DFT results

With r2SCAN+rVV10, we obtain for a trigonal CaZn2As2(0001)/tetragonal BaS3(100) junction a work of separation of 0.64 J/m², a shortest distance across of 2.35 Å and an interface dipole of 0.33 eV.

With r2SCAN+rVV10, we obtain for a Td-WTe2(001)/α-Mg3Sb2(10-11) junction (remark: this method failed a lab check: work of separation) a work of separation of 0.37 J/m².

Calculations on a monoclinic PbTi3O7(001)/tetragonal SrTiN2(001) junction with r2SCAN+rVV10 yield a work of separation of 1.70 J/m², a shortest distance across of 1.82 Å and an interface dipole of 2.60 eV.

Calculations on a trigonal Ag2BaS2(0001)/rhombohedral Ga2O3(0001) junction with r2SCAN+rVV10 yield a work of separation of 1.00 J/m², a shortest distance across of 2.41 Å and an interface dipole of -1.35 eV.

Calculations on P-62m TaN(10-11) on I-43d Bi4Ge3O12(110) with r2SCAN+rVV10 (remark: this method failed a lab check: work of separation) yield a work of separation of 1.86 J/m².

With r2SCAN+rVV10, we obtain for a trigonal PtSe2(0001)/rhombohedral Al2O3(0001) junction (remark: this method failed a lab check: work of separation) a work of separation of 0.47 J/m².

With r2SCAN+rVV10, we obtain for a hexagonal Sm(0001)/tetragonal CdAs2(100) junction (remark: this method failed a lab check: work of separation) a work of separation of 5.15 J/m².

With r2SCAN+rVV10, we obtain for a cubic BaMoO3(100)/monoclinic Co2Al9(001) junction a work of separation of 2.53 J/m², a shortest distance across of 1.86 Å and a contact potential of -1.38 eV.

With r2SCAN+rVV10, we obtain for R-3c InF3(0001) on R-3 NiTiO3(0001) a work of separation of 1.36 J/m², a shortest distance across of 1.99 Å and an interface dipole of 1.31 eV.

With r2SCAN+rVV10, we obtain for P63/mmc MoS2(0001) on P21/c XeF4(10-2) a work of separation of 0.16 J/m², a shortest distance across of 3.00 Å and an interface dipole of -0.15 eV.

Calculations on an AlB2-type YSi2(10-11)/cubic GeTe(100) junction with r2SCAN+rVV10 (remark: this method failed a lab check: work of separation) yield a work of separation of 0.76 J/m².

With r2SCAN+rVV10, we obtain for a fcc Al(111)/cubic SrPd2(111) junction a work of separation of 2.53 J/m², a shortest distance across of 2.48 Å and a contact potential of 1.14 eV.

With r2SCAN+rVV10, we obtain for a monoclinic Ga4GeO8(20-1)/hexagonal WSe2(0001) junction a work of separation of 0.25 J/m², a shortest distance across of 3.02 Å and an interface dipole of 0.82 eV.

With r2SCAN+rVV10, we obtain for the Nb(110)/LaAlO3(10−14) (rhombohedral perovskite structure) interface (remark: this method failed a lab check: a work of adhesion's change between two substrates) a work of separation of 1.98 J/m², a work of adhesion (at most twice the metal's surface energy) of 1.98 J/m² and a contact angle of 102 degrees.

Calculations on a cubic Ta3Al2C(100)/tetragonal Zr3GeO8(001) junction with r2SCAN+rVV10 (remark: this method failed a lab check: work of separation) yield a work of separation of 2.36 J/m².

Calculations on a tetragonal BaTiO3(100)/hexagonal ZnS(10-10) [4H polytype] junction with r2SCAN+rVV10 yield a work of separation of 0.89 J/m², a shortest distance across of 1.89 Å and an interface dipole of -2.62 eV.

Calculations on a rhombohedral PdCoO2(01-12)/hexagonal NiSb(10-11) junction with r2SCAN+rVV10 yield a work of separation of 1.86 J/m², a shortest distance across of 1.84 Å and a contact potential of 0.51 eV.

Calculations on the Pb(111)/LaAlO3(10−10) (rhombohedral perovskite structure) interface with r2SCAN+rVV10 (remark: this method failed a lab check: a work of adhesion's change between two substrates) yield a work of separation of 0.52 J/m², a work of adhesion (at most twice the metal's surface energy) of 0.52 J/m² and a contact angle of 83 degrees.

With r2SCAN+rVV10, we obtain for a hexagonal MoSe2(0001)/sulvanite-type Cu3TaTe4(110) junction a work of separation of 0.30 J/m², a shortest distance across of 2.39 Å and an interface dipole of -0.19 eV.

With r2SCAN+rVV10, we obtain for the CuAu(101)/B-terminated NbB2(0001) (aluminium diboride structure) interface a work of separation of 2.71 J/m², a work of adhesion (at most twice the metal's surface energy) of 2.71 J/m², a contact angle of 22 degrees and a spacing of 2.01 Å.

Calculations on a zinc-blende BeTe(110)/c-BN(110) junction with r2SCAN+rVV10 yield a work of separation of 0.09 J/m², a shortest distance across of 1.74 Å and an interface dipole of 0.76 eV.

With r2SCAN+rVV10, we obtain for P42/mnm MoO2(101) on I4/mcm CuAl2(110) a work of separation of 2.33 J/m² and a shortest distance across of 1.79 Å.

Calculations on a tetragonal Y2BiO2(103)/rhombohedral LaCuO2(01-12) junction with r2SCAN+rVV10 (remark: this method failed a lab check: work of separation) yield a work of separation of 1.11 J/m².

Calculations on P-4m2 Ga2AsP(100) [zincblende (110)] on P42/ncm AuBr(001) with r2SCAN+rVV10 yield a work of separation of 0.19 J/m², a shortest distance across of 3.28 Å and an interface dipole of 0.05 eV.